Formula & Symmetry & Theory & Formation enthalpy [eV per atom] \\
\hline
TiCu2Pt2 & #139 & HSE06 & -0.33 \\